Calculated properties

Within PET-OMAD-S (machine-learned potential), tetragonal HfTaC2 (#123) (P = 10 GPa) is found to have a lowest optical phonon frequency at Γ (imaginary shown as negative) of 159.3 cm^-1.

cubic Cs2IBr (#225) was studied in WC, where its average electron effective mass equals 0.28 m_0.

trigonal YGaAlN3 (#156) was studied in hybrid DFT (HSE06), where its calculated Eg^dir equals 2.913 eV.

orthorhombic MnIrSi (#62) was studied in DFT-PBEsol, where its cell volume per atom equals 13.5 Å^3/atom.

tetragonal Sr2AlTaO6 (#123) was studied in r2SCAN+rVV10 (remark: doubtful), where its average electron effective mass equals 0.43 m_0.

Within PET-MAD-S 1.6 (machine-learned potential), orthorhombic Ni2GeSi (#26) (+4.5% shear, axes [010] and [001]) is found to have a strain energy of 10.06 meV/atom and a shear stress component of 5.638 GPa.

orthorhombic Hf2NbSe6 (#71) was studied in DFT-PBE, where its cell volume per atom equals 22.5 Å^3/atom.

Within PBE+D3(BJ), trigonal V3S4Se2 (#164) ([11-20] axis strained uniaxially by +1.5%) is found to have a cell volume per atom of 17.2 Å^3/atom.